compound; space group; system; functional; remark; result
*NBN → *BN + *N over Rh(111); -; -; rev-vdW-DF2; -; "dTS(B-N), breaking bond 1.98 Å; transition-state imaginary-mode wavenumber with immobile slab atoms, sign dropped 430 1/cm; q_Bader(ads) at the TS -0.81 e; ZPE(TS) − ZPE(reactant state) -0.04 eV"
an N dangling bond (backed by two Si) near the interface of Si3N4 on the polar faces of Al0.25Ga0.75N; -; 5.2 Å into the amorphous Si3N4 from interface 1, the metal face, (0001), of Al0.25Ga0.75N against Si3N4, total charge +1, reaction: N-H + H on an anion → bare N + H2; r2SCAN; "one path at one site in one model; the bonds that change differ from those named; a lower spin state wasn't relaxed; not checked against measurements"; "forward barrier height 5.00 eV; reverse barrier 1.31 eV"
amorphous In-Ga-Zn oxide (In:Ga:Zn = 2:1:3); -; "In atom (neighbours O at 2.07, 2.08, 2.15, 2.18 and 2.25 Å; nearest metal Zn at 2.97 Å; 4.83 Å from the defect) at an O vacancy (charge +1; the missing O was bonded to 1 In and 2 Zn; nearest metals Zn at 1.6 Å, In at 2.0 Å, Zn at 2.5 Å, Zn at 3.3 Å and Zn at 3.4 Å)"; LAK on r²SCAN geometries; "not checked against measurements; a learned potential made the glass; the structure isn't a minimum in HSE06; it may ionize in a larger cell; the isotropic part lacks core polarization; this form is never the stable one in HSE06"; "Fermi contact term for ¹¹⁵In 70.9 MHz; ¹¹⁵In HFCC (smallest-magnitude principal component) 69.6 MHz; ¹¹⁵In hyperfine coupling tensor principal component (intermediate in magnitude) 69.7 MHz; ¹¹⁵In hyperfine coupling tensor principal component (largest in magnitude) 73.4 MHz"
interstitial hydrogen in amorphous indium zinc oxide (In:Zn = 1:2); -; averaged over O sites with 1 In + 2 Zn neighbours; r2SCAN; "a learned potential made the glass; not checked against measurements"; relative site energy versus the average O site (q = +1) -0.28 eV
silicon-doped Hf0.5Zr0.5O2, antipolar orthorhombic phase (Pbca), dopant concentration 3.12% of cation sites; -; relaxed lattice parameters and positions (zero stress), one Zr16Hf15SiO64 SQS, no configurational averaging; LDA; not checked against measurements; energy difference from the polar Pca2_1 phase, E − E(Pca2_1) -2.0 meV per formula unit
Ru(0001) (clean surface); -; "surface Ru atom (bonded to 9 Ru, and to Cl of the adsorbate; level with the adsorbate-free surface's top heavy atom; one of 3 alike) beside reacted HfCp2Cl2 (split into C10H10ClHf (on Ru) and Cl (on Ru)), surface concentration Γ = 0.99 nm⁻²"; r²SCAN on r²SCAN+rVV10 geometries; other products may be lower; "ground-state Bader charge of Ru 0.08 e; atoms-in-molecules (AIM) charge on Ru with the core vacancy present and its charge counted -0.21 e; full span of initial-state Ru 3d5/2 XPS shifts within the set of like atoms (highest − lowest) 0.08 eV"
RhSi; P213; rhodium atoms randomly occupying silicon lattice sites, concentration 12% on the silicon sublattice, 6.2 per 100 sites overall, frozen ions, orientationally averaged; r²SCAN + Kubo-Greenwood on PBEsol geometries; "not checked against measurements; may be somewhat high, as the method gives the perfect crystal a resistivity too; the host has few or slow carriers, so it may be off severalfold"; "residual (zero-temperature) resistivity 187 μΩ cm; ratio of residual resistivity ρ0 to defect content 30 μΩ cm per % of sites"
0°-aligned CdBr2-on-InSe heterobilayer in the AbbA CaB registry; -; site order bottom to top, uppercase = anion, coherently strained layers; r²SCAN+rVV10; not checked against measurements; "E_rel vs. AbbA BcA stacking 0.08 meV per unit cell; van der Waals gap (distance between facing atomic planes) 3.171 Å; electrostatic potential difference (vacuum above minus vacuum below) 69.9 mV; in-plane rigid-layer mode frequency 12.9 1/cm; interlayer breathing mode frequency in the rigid-layer approximation 24.0 1/cm; net number of electrons transferred per unit area from the lower layer to the upper layer -1.98 ×10¹² cm⁻²"
bare anatase TiO2 (101) slab; -; "etch step *Ti + *OH + HCl(g) → *Ti-Cl + H2O(g) (HCl turning OH into H2O; once the site has reacted with 1 HCl), simulation cell with a 1.16 nm² cross-section parallel to the surface"; transition-state theory on rev-vdW-DF2//r²SCAN+rVV10; "not checked against measurements; the barrier may be largely the molecule's release from another site; the products lie above the transition state"; "log10 of the reaction rate per free site (s⁻¹) from the gas at 1 Torr and 25 °C 4.2; log10 of the reaction rate per free site (s⁻¹) from the gas at 1 Torr and 250 °C 3.5; log10 of the reaction rate per free site (s⁻¹) from the gas at 1 Torr and 600 °C 3.2; log10 of the surface reaction rate constant in s⁻¹ at 25 °C, from the adsorbed state 4.4; log10 of the surface reaction rate constant in s⁻¹ at 250 °C, from the adsorbed state 8.1; log10 of the surface reaction rate constant in s⁻¹ at 600 °C, from the adsorbed state 10.1"
the gas-phase dissociation WHF⁻ → WF⁻ + H; -; -; ωB97M-V//ωB97X-D3(BJ); "not checked against measurements; a ground state's spin is unsure"; 0 K dissociation energy 3.02 eV
orthorhombic Hf0.5Zr0.5O2 between TiN(111) electrodes with 5.6 more O per nm²; -; "Zr atom (bonded to 8 O at 2.01 to 2.54 Å; 2.7 Å into the orthorhombic Hf0.5Zr0.5O2 from the electrode's outer plane that the polarization points away from) in a stack"; LAK ΔSCF on r²SCAN geometries; "atoms' shifts narrowly missed their lab check; one small model of the interface; the oxide has a head-to-head domain wall; a final state screened by an electron from the metal, up to 1 eV under the poorly screened one; the oxide's binding energies are probably too high"; Zr 3d chemical shift with respect to ZrF4 vapour (solid's binding energy from the Fermi level, vapour's from the vacuum level) -9.45 eV
a-InZnO (In:Zn = 5:1); -; In atom (bonded to 6 O at 2.08 to 2.33 Å), quenched sample no. 1, free of defects; LAK on r²SCAN geometries; "such values missed their lab check, which had only other elements; a learned potential made the glass"; C_Q (e²qQ/h) of ¹¹⁵In 174 MHz
dimerized Si(100) (2×1) fully covered by NH2/H pairs, one per dimer, with the NH2 groups in line along one side of the row; -; "Cl atom (no bond to the surface; accepting 2 H bonds from N) of reacted Cl2 (split into Cl (on Si) and Cl (with no bond to the surface)), surface concentration Γ = 0.85 nm⁻²"; r²SCAN ΔSCF on r²SCAN+rVV10 geometries; other products may be lower; Cl 2p3/2 core-electron binding energy (CEBE) from the adsorbate-free substrate's vacuum level on a scale anchored to one measured line 200.93 eV
In-Ga-Zn oxide (amorphous, 5:1:3 metal atomic ratio); -; "O atom (bonded to 3 In and 1 Zn; 3.91 Å from the defect) at interstitial H (charge +1; as a hydroxyl; nearest metals In at 2.5 Å, In at 2.5 Å, In at 3.0 Å, In at 3.0 Å and In at 3.0 Å)"; r2SCAN; "such values missed their lab check; a learned potential made the glass"; "¹⁷O QCC (C_Q) -1.30 MHz; quadrupolar asymmetry parameter ηQ 0.83"
Y-doped, O-deficient anatase TiO2 (2 Y_Ti + 1 V_O in 8 f.u.); -; energetically most favorable arrangement found, stress-free cell (P1), referred to ideal anatase axes with a ≤ b, mechanically clamped single-domain response at 0 K; LDA; "the same calculation in r2SCAN+rVV10 missed its lab check; the anatase cell is probably only metastable; the anatase cell is partly reconstructed"; "differential permittivity along b averaged over fields from −1 to +1 MV/cm 24.0; induced polarization along b at 1 MV/cm (stiffer sense) 1.98 μC/cm2; energy stored per unit volume in a 1 MV/cm field along the stiffer of the ±b directions 0.97 J/cm³; electric-field-induced polarisation under 1 MV/cm in the more polarisable sense of the b axis 2.10 μC/cm2; stored energy density at 1 MV/cm along the b axis for the softer field polarity 1.05 J/cm³"
V_Si near the HfO2/Si(001) interface; -; 0.3 Å into the Si from interface 1, the upper (001) face of Si against HfO2, at a site bonded to 2 O + 2 Si; TASK; "one site in one model; a metastable level in HSE06; includes a wider rearrangement of the stack; not converged with the cell's size; the same calculation in HSE06 missed its lab check"; (-1/-2) charge transition level above the Si VBM 0.69 eV
SiBr2CH3 adsorbed on Si-terminated C54-TiSi2(111); -; -; RPBE//rev-vdW-DF2; the same calculation in rev-vdW-DF2 missed its lab check; ΔEf [CH4(g)/SiH4(g)/HBr(g)/H2(g) reference] -1.07 eV
In-Ga-Zn oxide (amorphous, 1:3:6 metal atomic ratio); -; "O atom (neighbours Ga at 1.85 Å (which has 4 O), Zn at 2.01 Å (4 O), Zn at 2.04 Å (3 O), Zn at 2.29 Å (4 O); 3.11 Å from the defect) at an O vacancy (charge 0; the missing O was bonded to 1 In and 2 Zn; nearest metals Zn at 1.6 Å, Zn at 1.7 Å, In at 1.9 Å, Zn at 3.0 Å and Zn at 3.0 Å), broadening = 1 eV, energy calibrated to expt. ZnO peak"; r²SCAN with half a core hole; "such values missed their lab check; a learned potential made the glass"; "O K-edge onset energy (σ = 0.25 Mb) 531.91 eV; E_centroid (O K-edge XAS, 528–548 eV) 538.83 eV; O K-edge XAS peak position (1st of 2 peaks) 536.5 eV; energy position of oxygen K-edge XANES peak 2 of 2 544.0 eV"
zinc blende BAs; -; boron-site tungsten, relaxed off-site W, interstitial–vacancy-like configuration, defect charge -1; PBEsol; "rough, as its electronic state depends on the k-points; sensitive to a small gap between the defect's levels"; W–As stretching force constant for the 7th nearest As among the neighbors of W and of its initial site 1.6 eV/Å²
H/monolayer MoSe2 (freestanding); -; at an adsorbate coverage of 0.66 per square nanometre; rev-vdW-DF2//r²SCAN+rVV10; not checked against measurements; "adsorption energy, negative when adsorption is favourable -1.12 eV; ΔE_ads relative to ½ H2(g) 1.31 eV"
gas-phase dissociative electron attachment e⁻ + HiPr-amd → iPr-amd + H⁻; -; parent molecule: N,N'-diisopropylacetamidine; PBE0-D3(BJ)//ωB97X-D3(BJ); not checked against measurements; thermochemical reaction threshold ΔE(0 K) 3.36 eV
interstitial hydrogen near the interface of a pseudomorphic Si0.5Ge0.5 layer on Si(001); -; 6.8 Å into the Si from interface 1, bonded to 2 Si at charge +1, bonded to 1 Si at charge -1; HSE06; "one site in one model; a metastable level; this method missed its lab check"; "vertical charge transition level above the Si0.5Ge0.5 VBM (charge +1 → 0) 0.45 eV; relaxation energy after the vertical transition from charge +1 to 0 0.04 eV; vertical charge transition level above the Si0.5Ge0.5 VBM (charge 0 → +1) 0.36 eV; relaxation energy after the vertical transition from charge 0 to +1 0.04 eV; configuration coordinate displacement ΔQ for the +1/0 transition 0.8 amu^½ Å"
amorphous HfO2 film surface with an areal OH density of 6.7/nm²; -; "bis(cyclopentadienyl)dimethylhafnium adsorbed on a full inhibitor layer of acetylacetone (enol) (bound by Hacac + OH* → C5H7O2* + H2O; 3.3 per nm²), supercell area 1.19 nm², p_gas = 10 Pa"; transition-state theory on r²SCAN+rVV10; "not checked against measurements; one patch of a glass that a learned potential made; with estimated vibrations"; log₁₀ of the equilibrium fractional surface coverage of the undissociated molecule at 250 °C, reactions excluded -8.6
single Se atom on free-standing single-layer 1H-WS2 with a monovacancy in the upper S plane; -; at the top of the permeation barrier; r²SCAN+rVV10; "bonds of the sheet break open; the guest pulls one of the sheet's atoms from its place"; "harmonic frequency of the adsorbate's highest mode (frozen substrate) 337 1/cm; 2nd highest harmonic wavenumber of the guest with the sheet frozen 300 1/cm"